With LDA, we obtain for MgCdSi₂P₄ (I-4) an average volume per atom of 20 Å3/atom.
With DD-r2SCANH, we obtain for Y₂LuAlO₆ (R-3) a computed lowest direct bandgap of 7.011 eV.
With SevenNet-0 (machine-learned potential), we obtain for Na₂SiTeO₆ (R3) an elastic stiffness constant C44 of 21.88 GPa, a Hill-averaged Poisson ratio of 0.295, a polycrystalline longitudinal sound velocity of 5.852 km s⁻¹, a polycrystalline shear wave velocity of 3.155 km s⁻¹ and a Debye temperature (elastic) of 459.3 K.
Calculations on BaO₄Br₂ (Ccce) with r2SCAN+D3(BJ) yield an orientationally averaged effective hole mass (harmonic average) of 1.858 m₀.